Calculated properties

r2SCAN+rVV10 run on fcc Au(111)/monoclinic NiPS3(001) interface (remark: this method failed a lab check: work of separation) finished: ideal work of separation = 0.511 J m⁻²